{"formula": "a-SiO2 with an OH site density of 4.1 sites/nm²", "case": "reaction O-H* + MoCl5 → O-MoCl4* + HCl at a full inhibitor layer of benzotriazole (bound by benzotriazole + OH* → C6H4N3* + H2O; 2.1 per nm²), in-plane cell area 1.45 nm²", "xc": "optB88-vdW//r²SCAN+rVV10", "remark": "not checked against measurements; one patch of a glass that a learned potential made; the slab has a lower form", "ETS relative to the separated reactants [eV]": -0.13, "barrier height measured from the adsorbed state [eV]": 0.93, "transition-state destabilization by the inhibitor (positive if raised), inhibited minus uninhibited surface at their respective best sites [eV]": 0.49, "ΔE_rxn (separated reactants → adsorbed products) [eV]": -0.36, "ΔE_rxn (separated reactants → separated products) [eV]": -0.32}
{"formula": "Cu (111), bare", "case": "reaction HfCp(NMe2)3 → C11H22HfN3* + H* (by C-H scission; HfCp(NMe2)3 = (cyclopentadienyl)tris(dimethylamido)hafnium) at a full inhibitor layer of 1,2,4-triazole (bound by triazole → C2H2N3* + ½ H2; 5.4 per nm²), less one molecule per cell,, in-plane cell area 1.48 nm²", "xc": "optB88-vdW//r²SCAN+rVV10", "remark": "not checked against measurements; the inhibitors move aside, over an unknown barrier", "ETS relative to the separated reactants [eV]": -0.68, "barrier height measured from the adsorbed state [eV]": 0.77, "transition-state destabilization by the inhibitor (positive if raised), inhibited minus uninhibited surface at their respective best sites [eV]": -0.15, "ΔE_rxn (separated reactants → adsorbed products) [eV]": -1.41}
{"formula": "HfO2 with an amorphous structure", "case": "reaction Hf-O + CH3OH → Hf-OCH3 + H-O of one molecule with one Hf-O bond, site-averaged over 2 representative bonds", "xc": "r²SCAN+rVV10", "remark": "barely checked against measurements; a learned potential made the glass; probably about 0.2 eV too low, to judge by coupled cluster on molecules; the search is unsure in glasses with a metal; many such bonds gave no path; the molecule may have easier ways to react; at some sites the attacked bond doesn't fully break; at some sites a higher saddle may lie on the way", "energy of the activated complex relative to the free gas and the bare glass [eV]": 3.76}
{"formula": "Ru (0001), bare", "case": "reaction Ru(tmm)(CO)3 → C7H5O3Ru* + H* (by C-H scission; Ru(tmm)(CO)3 = tricarbonyl(trimethylenemethane)ruthenium) at a full inhibitor layer of thiophene (bound by thiophene → C4H4S*; 2.5 per nm²), less one molecule per cell,, in-plane cell area 1.57 nm²", "xc": "optB88-vdW//r²SCAN+rVV10", "remark": "not checked against measurements; the top may be a constrained point on the way into the layer", "ETS relative to the separated reactants [eV]": -0.35, "transition-state destabilization by the inhibitor (positive if raised), inhibited minus uninhibited surface at their respective best sites [eV]": 2.38}
{"formula": "a-Al2O3 with an OH site density of 7.2 sites/nm²", "case": "reaction [C6H4N3]* + Mo(CO)6 → [C6H4N3]Mo(CO)5* + CO at a full inhibitor layer of benzotriazole (bound by benzotriazole + OH* → C6H4N3* + H2O; 3.6 per nm²), less one molecule per cell,, in-plane cell area 1.11 nm²", "xc": "r²SCAN+rVV10", "remark": "not checked against measurements; an unconfirmed saddle; one patch of a glass that a learned potential made; the slab has a lower form", "ETS relative to the separated reactants [eV]": 0.69, "barrier height measured from the adsorbed state [eV]": 1.52}
{"formula": "NH2/NH-terminated amorphous Si3N4 (4.3 NH2/nm², 4.3 NH/nm²)", "case": "reaction Mo(CO)6 → Mo(CO)5* + CO at a full inhibitor layer of CF3COOH (bound by CF3COOH + NH2* → C2O2F3* + NH3; 3.4 per nm²), in-plane cell area 1.16 nm²", "xc": "r²SCAN+rVV10", "remark": "not checked against measurements; from a constrained structure, not a true saddle; its edge-sharing tetrahedra may be unusually reactive; one patch of a glass that a learned potential made; the slab has a lower form", "ETS relative to the separated reactants [eV]": 1.21, "barrier height measured from the adsorbed state [eV]": 1.91, "transition-state destabilization by the inhibitor (positive if raised), inhibited minus uninhibited surface at their respective best sites [eV]": 0.67}
{"formula": "W (110), bare", "case": "reaction AlMe3 → AlMe2* + Me* (AlMe3 = trimethylaluminium) at a full inhibitor layer of (dimethylamino)trimethylsilane (bound by SiMe3(NMe2) → SiC5H14N* + ½ H2; 2.0 per nm²), less one molecule per cell,, in-plane cell area 1.48 nm²", "xc": "r²SCAN+rVV10", "remark": "not checked against measurements", "ETS relative to the separated reactants [eV]": -2.07, "barrier height measured from the adsorbed state [eV]": 0.14, "ΔE_rxn (separated reactants → adsorbed products) [eV]": -2.68}
{"formula": "model native oxide of Cu: Cu2O(100), bridging OH coverage 5.6 per nm²", "case": "reaction Hf(NMe2)4 → Hf(NMe2)3* + NMe2* (Hf(NMe2)4 = tetrakis(dimethylamido)hafnium) at a full inhibitor layer of acetic acid (bound by AcOH + OH* → C2H3O2* + H2O; 5.6 per nm²), in-plane cell area 1.43 nm²", "xc": "rev-vdW-DF2//r²SCAN+rVV10", "remark": "not checked against measurements; a surface atom is drawn up, over an unknown barrier; from a constrained structure, not a true saddle; its electronic state is in doubt", "ETS relative to the separated reactants [eV]": 1.99, "barrier height measured from the adsorbed state [eV]": 2.23}
{"formula": "methyl-terminated OSG (SiCOH) with Me/Si = 1.0 (Si22C22O33H66 cell)", "case": "reaction Si-CH3 + H2 → Si-H + CH4 of one molecule with one Si-CH3 bond, site-averaged over 3 representative bonds", "xc": "PBE0-D3(BJ) on r²SCAN+rVV10 geometries", "remark": "barely checked against measurements; the glass is a bond-switching model; probably about 0.2 eV too low, to judge by coupled cluster on molecules", "energy of the activated complex relative to the free gas and the bare glass [eV]": 3.04, "energy barrier relative to the most stable pre-reaction complex at the bond [eV]": 3.09}
{"formula": "amorphous Si36O75H6 cell representing SiO2 with one OH per six silicon atoms", "case": "reaction Si-O + NH3 → Si-NH2 + H-O of one molecule with one Si-O bond, a single typical 1.61 Å bond between the attacked Si (bound to 4 O) and the leaving O (bound to 2 Si, bond angle 134°)", "xc": "r²SCAN+rVV10", "remark": "barely checked against measurements; the glass is a bond-switching model; probably about 0.2 eV too low, to judge by coupled cluster on molecules", "energy of the activated complex relative to the free gas and the bare glass [eV]": 1.81, "energy barrier relative to the most stable pre-reaction complex at the bond [eV]": 2.23}